crystal, space group, theory, result
Ca2Mn2Ni15, R-3m, r2SCAN meta-GGA, nearest-neighbour Ni–Ni distance 2.37 Å; minimum manganese–nickel bond distance d_min 2.51 Å; minimum calcium–nickel bond distance d_min 2.95 Å
BaCdPF, P4/nmm, r2SCAN shifted to the HSE06 gap, static refractive index n(0) 2.61; electronic part of the relative permittivity (εel) 6.79; index of refraction n for 589 nm light 2.91; birefringence in the long-wavelength limit 0.168; birefringence value (Δn) at λ = 589 nm 0.299; absorption threshold for vertical transitions at α = 1 μm⁻¹ 2.41 eV
Ag2MgScF7, Imm2, r2SCAN shifted to the HSE06 gap, "absorption threshold for vertical transitions at α = 1 μm⁻¹ 5.13 eV; calculated excess of the optical onset over the energy gap 1.03 eV; absorption threshold for vertical transitions at α = 10 μm⁻¹ 6.60 eV; direct optical absorption coefficient α at λ = 589 nm 0.00 per μm; ideal solar cell efficiency η (thickness L = 0.5 μm, direct absorption) 0.0 %"
ordered RbMg0.5Zn0.5P, Ibam, r2SCAN+rVV10, E_f -0.65 eV atom⁻¹